First-principles data

With r2SCAN+D3(BJ), we obtain for a 2D form of VPtS2Se2 (No. 12) (2 layers) an electron work function of 5.71 eV.
Calculations on a Vac_Si^{0} center in Tl2MnSiSe4 (No. 121) (32-atom cell) with HISS (remark: not the ground state) yield a calculated E_gap (HOMO-LUMO) of 0.000 eV, a net magnetic moment of the simulation cell (spin only) of 16 μB and a largest local magnetic moment (spin contribution) of 4.527 μB.
Calculations on a slab cut parallel to the (100) plane of CaPdAuGa2 (about 8 Å thick (on the ordered crystal's own axes), with Ag for the outermost Au) with r2SCAN yield a density of electronic states g(E) within roughly 0.2 eV on either side of the Fermi level of 0.609 states/eV per atom.
With r2SCAN+SOC, we obtain for a Vac_Al^{0} center in Nb2CuAl3 (No. 166) (24-atom cell, from the pure elements) (remark: doubtful: it includes the strain energy of another functional's geometry) a formation energy of 3.21 eV.
With r2SCAN+D3(BJ), we obtain for Zr2Ru3PdSi3 (No. 38) a V/N of 15.0 Å³ per atom.
With MACE-MPA-0 (machine-learned potential), we obtain for Ti8Ge4AlSnPb2 (C2/m) a GH of 20.85 GPa, a Young's modulus E in the Hill approximation of 57.96 GPa, a frequency of the highest optical mode at Γ in the computed cell of 276.3 cm-1, a Poisson's ratio (Voigt–Reuss–Hill average) of 0.390, a vL (polycrystal) of 4.129 km/s and an aggregate shear-wave velocity VS of 1.755 km/s.
Calculations on a slab cut parallel to the (001) plane of MgIn8 (about 10 Å thick) with GAM (remark: doubtful) yield a density of electronic states g(E) within roughly 0.2 eV on either side of the Fermi level of 0.425 states/eV per atom.
Calculations on Pt4Mg5Ga (No. 12) with HSE12s+SOC yield a density of electronic states g(E) within roughly 0.4 eV on either side of the Fermi level of 0.354 states/eV per atom.
Calculations on the (100) face of Ba2PdPH (No. 11) (13.0 Å film) with mTASK (remark: doubtful: the result may have an error that comes from the set-up or the analysis) yield a calculated bandgap of 0.32 eV.
With BEEF-vdW, we obtain for a Vac_In^{0} center (6-fold site) in CdInGaO4 (No. 8) (28-atom cell) a net magnetic moment of the simulation cell (spin only) of 2.999 μB and a largest local magnetic moment (spin contribution) of 0.452 μB.
Calculations on the (010) face of Ag5F6 (No. 12) (14.6 Å film) with PBEsol yield a density of electronic states g(E) within roughly 0.2 eV on either side of the Fermi level of 0.532 states/eV per atom.
Calculations on the (110) face of Hf2MnRh (No. 225) (11.2 Å film) with r2SCAN yield a net magnetization of 0.29 Bohr magnetons per atom.
Calculations on an In_Sn center in distrontium stannate (Sr2SnO4) (No. 64) (1 in 4) with WC (remark: doubtful: it includes the strain energy of another functional's geometry) yield an energy of substitution of 2.29 eV.
With LDA, we obtain for a Si_Sn^{0} center in Nb4C2SiSn (No. 187) (32-atom cell, from the pure elements) (remark: doubtful: it includes the strain energy of another functional's geometry) a formation energy of 0.35 eV.
Calculations on the (010) surface of Y2PtGa2 (C2/m) (8.5 Å film) with r2SCAN (remark: doubtful: the cells may differ in a second way, such as a distortion that only some of them made, so their differences needn't come from the stated change) yield a surface formation energy of 1.50 J m⁻².
Calculations on the (100) face of Cs2CdGeTe4 (No. 121) (13.5 Å film) with HSE06 yield a CBM depth below vacuum of 3.72 eV.
Calculations on a neutral Sc vacancy (site 7 of 7) in Sc14HfTi (Amm2) (32-atom cell) with r2SCAN+SOC yield a density of electronic states g(E) within roughly 0.4 eV on either side of the Fermi level of 1.560 states/eV per atom.
Calculations on a Pb_Bi center in La6Bi2AsTe3 (No. 2) (1 in 6) with TM (remark: doubtful: it includes the strain energy of another functional's geometry) yield an energy of substitution of 0.96 eV.
Calculations on a Cl_Si center (site 1 of 3) in orthorhombic barium silicide (6.25% Cl) with r2SCAN+D4 yield a net magnetic moment of the simulation cell (spin only) of 1 μB and a largest local magnetic moment (spin contribution) of 0.127 μB.
Calculations on ordered Zr2.5Ti0.5Zn2 (No. 123) with HSE06 yield a calculated bandgap of 0.00 eV.
Calculations on Y2Co3AlGe4 (P-4m2) with r2SCAN (remark: doubtful: the cells may be in different spin or electronic states, so their differences needn't come from the stated change) yield a lattice constant a of 4.021 Å and a lattice parameter c of 10.07 Å.
Calculations on the (001) face of Pt8In (No. 139) (7.9 Å film) with r2SCAN yield a surface formation energy of 1.89 J m⁻².
With PBEsol, we obtain for Hf2InN (R3m) a density of electronic states g(E) within roughly 0.2 eV on either side of the Fermi level of 0.377 states/eV per atom, a mean Fermi velocity ⟨vF⟩ of 4.595 10⁵ m/s, a GH of 94.49 GPa, a Young's modulus E in the Hill approximation of 235.5 GPa, an elastic constant C11 of 286.8 GPa and an elastic constant C12 of 74.85 GPa.
Calculations on a Nb_Ti center in MgAgAs-type TiPtGe (1 in 8) with MACE-MPA-0 (machine-learned potential) yield an energy of substitution of 1.40 eV.